Computed values

When TiTaSb (space group I4/mmm) is calculated with r²SCAN+SOC, the mean atomic volume is 19.4 Å³ per atom.
When a Hg_{Al} center (site 1 of 2) in Nb12MoAl3 (space group Pmmm) (1 in 6) is calculated with r²SCAN+SOC, the electronic density of states near the Fermi level (within about 0.4 eV) is 0.922 states/eV per atom.